Computed values

calcium tungstate (CaWO4) (P2/c, #13), neutral Ar_i, supercell of 24 atoms by r2SCAN+D3(BJ) => calculated widest DOS gap near the Fermi level EF 3.290 eV, calculated E_gap (HOMO-LUMO) 3.290 eV
W2S3Te (C2/m, #12) by PET-OMAD-S+D3(BJ) (machine-learned potential) (remark: without LO-TO splitting) => maximum zone-center phonon frequency (no LO-TO splitting) 427 1/cm
Ti3FeMnO8 (Cm, #8) by MACE-MPA-0 (machine-learned potential) (remark: not the ground state) => θD^el 463.7 K
4H-tin disulfide (P63mc, #186), Li_Sn, substituted fraction x = 1/8 by vdW-DF => substitution energy E_sub 1.73 eV
Pd2AuSn4 (R-3m), (10-11) surface, 11.2 Å film by vdW-DF-cx (remark: doubtful) => vacuum work function 4.41 eV
Ni2CoRu(11-20) surface (P-6m2, #187), 7.6 Å thick film by HISS => calculated band gap 0.00 eV
LaTa6Sn6 (P6/mmm) by rev-vdW-DF2 => electronic density of states near the Fermi level (within about 0.4 eV) 0.377 states/eV per atom
SnKH(100) surface (Ama2, #40), 14.0 Å thick film by HSE06 => specific surface energy 0.47 J/m2